DFT results

- a free-standing (001) film of 6 cation layers cut from monoclinic (P21/c) Hf0.5Zr0.5O2, Hf and Zr in alternate planes, at -1.5% biaxial strain, bare: LDA on r2SCAN+rVV10 geometries (remark: not checked against measurements) specific surface energy (mean of both faces, relative to the equally strained crystal) 1.87 J/m2, energy with respect to strain-free monoclinic bulk (P21/c) 501.5 meV per cation, bulk energy difference ΔE (equally strained parent crystal minus unstrained monoclinic P21/c) 0.2 meV per cation, unsigned vacuum potential jump ΔV_vac between opposite faces 0.10 eV
- ScSi (Cmcm), (130) facet, outer planes as cut: Si/Sc/Sc/Si at depths of 0.0/0.4/0.8/1.2 Å, axes: 4.0 × 9.9 × 3.7 Å: optB88-vdW//rev-vdW-DF2 (remark: not checked against measurements) specific surface energy 1.80 J/m2
- free-standing (1̄11) slab of monoclinic (P21/c) HfO₂ with 3 cation layers, bare: PBEsol on r2SCAN+rVV10 geometries (remark: not checked against measurements) specific surface energy (mean of both faces) 1.18 J/m2, ΔE_tot w.r.t. the bulk P21/c phase 534.9 meV per cation, unsigned vacuum potential jump ΔV_vac between opposite faces 0.00 eV
- free-standing ZrO₂ slab (parent phase: polar orthorhombic Pca21, orientation: (011), cation layers: 8), polar axis c, with 1 × (O replaced by N on the positive face and O replaced by F on the negative face) per 38 Å² cell: r2SCAN on r2SCAN+rVV10 geometries (remark: not checked against measurements) specific surface energy (mean of both faces, relative to the crystal and free HF and NH3 and H2O at 0 K) 1.71 J/m2, energy relative to the bulk monoclinic (P21/c) phase and free HF and NH3 and H2O at 0 K 554.8 meV per cation, parent-crystal ΔE vs. bulk monoclinic (P21/c) 50.0 meV per cation, vacuum level step across the film (positive-polarization side minus negative-polarization side) -0.04 eV
- freestanding (101)-oriented rutile TiO₂ (P42/mnm) film 6 cation layers thick, at +2% biaxial strain, bare: LDA on r2SCAN+rVV10 geometries (remark: not checked against measurements) specific surface energy (mean of both faces, relative to the equally strained crystal) 1.30 J/m2, unsigned vacuum potential jump ΔV_vac between opposite faces 0.01 eV